Simulation summary

DFT (PBEsol) gives ordered Mg₀.₂₅Hg₀.₅Zn₀.₂₅Te (P4̄m2) a formation energy of -0.36 eV/atom.